Crystal  Symmetry  Case  Theory  Remark  Result
single titanium adatom at an A-type step, with its square microfacet, on Au(111)  -  -  r2SCAN+rVV10  this method missed its lab check on metal adatoms; one such structure, met by chance  free-atom-referenced adsorption energy once the atom has entered or restructured the surface -5.244 eV
Al₂Cu  I4/mcm  freestanding 1.1 nm thick membrane with (100) surface orientation, made, atomic layers: 11, termination: Al on both faces, as-cut spacing to next Al layer: 1.09 Å, adsorbate: ordered H on top face, coverage: 3.5 atoms/nm², temperature: 300 K, transport direction: [001]  PBEsol on rescaled r2SCAN geometries  not checked against measurements; partly reconstructed from the ideal cut  width-normalized ballistic conductance 11.8 G₀/nm; ballistic conductance per unit cross-sectional area 0.826 ×10¹⁵ S/m²; per-area ballistic conductance ratio (G/A)/(G/A)_bulk 0.723; conductivity relative to bulk at the same constant relaxation time 0.549; G_bal/G_bal,clean along the same crystal direction 0.816